Calculated properties

La₂Pt₃ZnSn₄ (P4̄m2)
functional: r2SCAN
formation energy from the elements: -0.89 eV atom⁻¹

ZrTi₂Rh₃ (P4/mmm)
functional: r2SCAN
saturation magnetic polarisation Js: 0.022 T
spin polarization at EF: -4 %